{"formula": "cubic Pt", "sg": "Fm-3m, No. 225", "case": "vacancy-trapped carbon, equilibrium vacancies, 1 bar CH4 + 1 bar H2, compound formation excluded", "xc": "RPBE on rescaled r2SCAN geometries", "remark": "not checked against measurements; run without spin, though r2SCAN would give the crystal moments", "log10 of the equilibrium concentration of dissolved C in atoms per host atom at 100 °C": -33.0, "log10 of the equilibrium concentration of dissolved C in atoms per host atom at 400 °C": -15.6, "log10 of the equilibrium concentration of dissolved C in atoms per host atom at 800 °C": -7.3}
{"formula": "AlN(10-10), with one NH2 on each top Al and one H on each top N", "case": "band of the symmetric C-H stretch of CH3 bonded to N (one mode per cell) at the reacting site after the step N-H* + Hf(NEtMe)4 → N-Hf(NEtMe)3* + HNEtMe, 0.9 nm² cell", "xc": "rev-vdW-DF2", "remark": "the product may have lower forms", "harmonic frequency [cm-1]": 2824}
{"formula": "amorphous SiO2 on rutile SnO2(101)", "case": "mean line of the regular O atoms inside the rutile SnO2 in a stack", "xc": "PBEsol ΔSCF on HSE06 geometries", "remark": "one small model of the interface", "core-level O 1s binding energy (from the valence band maximum of rutile SnO2, calibrated to one measured line) [eV]": 528.87}
{"formula": "sinoite (Si2ON2)", "case": "aluminum at an interstitial site, at the chemical-potential limit giving the lowest formation energy, Δμ(Al) = -1.27 eV (elemental reference)", "xc": "r2SCAN with HSE06 band edges", "remark": "a lower state may be missing; the guest may have taken a host atom's site; not checked against measurements", "formation energy (charge 0, Fermi level at VBM) [eV]": 5.79, "formation energy (charge -1, Fermi level at VBM) [eV]": 10.40}
{"formula": "wurtzite-structure GaN with 41.7% of its cation sites occupied by Sc", "case": "stress-free, Ga28Sc20N48 SQS supercell, one configuration", "xc": "r²SCAN", "a lattice parameter [Å]": 3.337, "lattice constant c [Å]": 5.203}
{"formula": "tetragonal Ga10NiLa2", "sg": "I4/mmm, No. 139", "case": "r2SCAN-relaxed structure", "xc": "r2SCAN+SOC + Boltzmann transport with a constant relaxation time", "remark": "the same calculation in r2SCAN missed its lab check on Hall coefficients for a constant mean free path; a component's sign depends on the scattering that is assumed; so anisotropic that a polycrystal's value can lie far from the mean", "ordinary low-field Hall coefficient RH for B ∥ a at 295 K (negative for electrons) [×10⁻¹⁰ m³/C]": 13.9, "ordinary part of the weak-field Hall coefficient at 295 K for H//c (RH < 0 if electron-like) [×10⁻¹⁰ m³/C]": 5.03, "295 K ordinary Hall coeff. (low field, avg. over directions, − for electrons, + for holes) [×10⁻¹⁰ m³/C]": 10.9}
{"formula": "antipolar o-ZrO2 (Pbca) with Ce substituted at 6.25% of the cation sites", "case": "εxx = εyy = -2% referred to the polar phase's (111) plane, this phase's own lowest-energy orientation, one SQS realization, Zr30Ce2O64", "xc": "r2SCAN+rVV10", "remark": "not checked against measurements", "min(apc, bpc, cpc) [Å]": 5.035, "intermediate-length cell edge in the pseudocubic setting [Å]": 5.072, "longest pseudocubic lattice constant [Å]": 5.238}
{"formula": "H:Ge(100)-(2×1) with one Ge–H bond per dimer atom", "case": "ordered monolayer of the alkyne C6H10 (Ge-H* + R-C≡CH → Ge-CH=CHR*, R = butyl), packing density 3.13 molecules/nm², 1 per supercell", "xc": "BEEF-vdW on rev-vdW-DF2 geometries", "remark": "not checked against measurements", "ΔE_rxn per molecule (vs uncoated surface + gas, negative if favourable) [eV]": -1.94}
{"formula": "dissociative electron attachment to gas-phase CF3CF2CH3 yielding H⁻ and CF3CF2CH2", "case": "parent molecule: 1,1,1,2,2-pentafluoropropane", "xc": "CCSD(T)//ωB97X-D3(BJ)", "remark": "not checked against measurements", "minimum energy thermochemically required for the reaction at 0 K [eV]": 3.75}
{"formula": "clean copper (111) surface", "case": "inhibitor layer of butylsilane (bound by SiH3(nBu) → SiC4H11* + ½ H2), surface cell area 1.48 nm²", "xc": "optB88-vdW//r2SCAN+rVV10", "remark": "r2SCAN+rVV10 missed its lab check on layers' densities and losses; a denser layer of further products may form", "saturated surface coverage, with filling stopped when sites run out or the energy gain per further molecule is more than 0.8 eV below that of the first [molecules per nm²]": 6.1}
{"formula": "beta-Ga2O3", "case": "beryllium atom occupying a gallium lattice site, 4i site, CN = 4 (O), mean d = 1.85 Å", "xc": "HSE", "remark": "the carriers may be the host's own; a charge may not be stable; the host's gap may be too narrow; not checked against measurements", "trap level Et − Ev (+1/0) [eV]": 0.97, "trap depth Ec − Et (+1/0) [eV]": 3.26}
{"formula": "Si-O bond cleavage in SiH3-OH by HF in aqueous solution", "case": "3 added explicit waters, c(etchant) = 1 mol/L, along the associative path", "xc": "r2SCAN-D4/SMD//B3LYP-D4", "remark": "this method missed its lab check; the change with temperature is unreliable", "log10 of the Eyring rate constant per bond (s⁻¹) at 80 °C and 1 M etchant": 5.0}
{"formula": "homogeneous gas reaction in which Ni(CO)3 oxidatively adds Si2H6 to afford Ni(SiH3)2(CO)3", "xc": "ωB97M-V//ωB97X-D3(BJ)", "remark": "this method missed its lab check on transition metals' reaction enthalpies; the bond is only partly broken in the product", "molar reaction enthalpy ΔrH at T = 298 K [kJ/mol]": -28.1, "Gibbs free energy of reaction at 100 °C and 1 bar [kJ/mol]": 31.6, "Gibbs free energy of reaction at 200 °C and 1 bar [kJ/mol]": 48.4, "Gibbs free energy of reaction at 300 °C and 1 bar [kJ/mol]": 65.2, "Gibbs free energy of reaction at 400 °C and 1 bar [kJ/mol]": 81.9}
{"formula": "step in which adsorbed AlH(CH3)2Cl and adsorbed TaCl4 react to give adsorbed Al(CH3)2Cl and adsorbed TaHCl4 on Al-terminated Al3Ta(110)", "xc": "harmonic transition-state theory on optB88-vdW//rev-vdW-DF2", "remark": "the same calculation in rev-vdW-DF2 missed its lab check on barriers; the program warned about an electronic state; the barrier may be too low, as DFT didn't follow the whole path; a much lower path may exist", "log10 of the forward rate constant in s⁻¹ at 200 °C, per site at unit coverages": -3.7, "log10 of the forward rate constant in s⁻¹ at 300 °C, per site at unit coverages": -0.9, "log10 of the forward rate constant in s⁻¹ at 400 °C, per site at unit coverages": 1.0}
{"formula": "wurtzite-structure GaN with 33.3% of its cation sites occupied by Sc", "case": "(0001) layer biaxially strained by -2%, one Ga32Sc16N48 quasirandom cell, no configurational averaging", "xc": "r²SCAN", "remark": "not checked against measurements", "a lattice parameter [Å]": 3.238, "lattice constant c [Å]": 5.310}
{"formula": "AlN with dual cation substitution by Ca (12.5%) and Hf (12.5%) in the layered-hexagonal (h-BN-type) phase, layers held planar", "case": "stress-free, Al36Ca6Hf6N48 SQS supercell, one configuration", "xc": "HSE06 on r2SCAN+rVV10 geometries", "remark": "this method missed its lab check", "computed E_gap (counting any defect levels) [eV]": 2.61}
{"formula": "gaseous BMeBr2", "case": "name: dibromo(methyl)borane", "xc": "ωB97M-V//ωB97X-D3(BJ)", "positive-ion energy change on relaxing from the neutral's geometry [eV]": -0.44}
{"formula": "elementary step CH3CH(CH2)NCHCNC(CH2)CH2* + * → CH3CH(CH)NCHCNC(CH2)CH2* + H* on Ni(111)", "xc": "r2SCAN+rVV10//rev-vdW-DF2", "remark": "not checked against measurements; its magnetic state may differ from rev-vdW-DF2's", "surface reaction energy ΔE, each adsorbate in its own cell [eV]": -0.12}
{"formula": "perovskite BaTiO3 with 4 Zr for Ti in 8 formula units", "case": "one quasi-random cell, stress-free, space group Cc, pseudocubic axes a ≤ b ≤ c", "xc": "LDA", "remark": "the same calculation in PBEsol on the r2SCAN+rVV10 structure missed its lab check", "ε∞ along a": 5.40, "electronic dielectric constant ε∞ along b": 5.37, "clamped-ion dielectric constant in the c direction": 5.37}
{"formula": "wurtzite GaN", "sg": "P63mc", "case": "interstitial F next to interstitial H, charge +1, spin 1/2, about C1 symmetry, nucleus: N with 4 Ga at 1.93 to 1.96 Å, 2.56 Å from the atom with the most spin", "xc": "PBEsol on HSE06 geometries", "remark": "a lower, rearranged state exists", "isotropic ¹⁴N hfcc [MHz]": 10.7, "¹⁴N anisotropic hyperfine constant b (A∥ = a + 2b) [MHz]": 4.91, "CQ(¹⁴N) [MHz]": 0.47, "integrated spin magnetization in the atom's Voronoi volume [electrons]": 0.093}
{"formula": "Si(001)-(2×1)-H surface with the in-plane lattice strained +1.5% from its unstrained value", "case": "reaction Si3H8(g) + H* → SiH3* + Si2H6(g) (exchange with a surface group; the molecule's Si atom gives one of its own H atoms to the leaving group, and takes the surface's) at a surface Si atom, 2.44 nm² supercell", "xc": "r2SCAN+rVV10", "remark": "not checked against measurements; the saddle covers only part of the step", "activation barrier relative to the adsorbed state [eV]": 1.97, "TS energy vs. separated reactants [eV]": 1.53, "reverse activation energy from the adsorbed products [eV]": 2.01, "overall reaction barrier, maximum energy rise from any state to a subsequent state, including product desorption [eV]": 1.97}
{"formula": "orthorhombic PdZr", "sg": "Cmcm, No. 63", "case": "at the r2SCAN equilibrium geometry, lattice constants ordered a < c < b", "xc": "HSE", "remark": "the lattice has imaginary phonons at 295 K in one or more functionals", "ballistic-limit conductance per cross-sectional area, current crossing the (001) plane [×10¹⁵ S/m²]": 0.340, "ballistic-limit conductance per cross-sectional area, current crossing the (100) plane [×10¹⁵ S/m²]": 0.452, "ballistic-limit conductance per cross-sectional area, current crossing the (010) plane [×10¹⁵ S/m²]": 0.391, "ballistic-limit conductance per cross-sectional area, current crossing the (110) plane [×10¹⁵ S/m²]": 0.450, "ballistic-limit conductance per cross-sectional area, current crossing the (101) plane [×10¹⁵ S/m²]": 0.441, "ballistic-limit conductance per cross-sectional area, current crossing the (011) plane [×10¹⁵ S/m²]": 0.350}
{"formula": "TS geometry for migration of atomic hydrogen into the RhAl(110) surface terminated by both Al and Rh", "case": "θ_H = 10.6 nm⁻² (8 atoms/cell), least-bound adatom between its lowest on-surface minimum and its lowest subsurface minimum at depth ≤ 2.15 Å, rest of the adlayer still adsorbed", "xc": "rev-vdW-DF2", "remark": "rough, as the saddle is mainly a motion of other atoms", "lower frequency of the two H modes orthogonal to the reaction coordinate in a rigid host [cm-1]": 976, "higher of the two H vibrational frequencies perpendicular to the path (host atoms fixed) [cm-1]": 1449}
{"formula": "gaseous AlCl(NH2)2", "case": "name: diamidochloroaluminium", "xc": "r2SCAN-D4//ωB97X-D3(BJ)", "remark": "this method's mean absolute error is over its lab check's limit", "IP_vert [eV]": 9.17}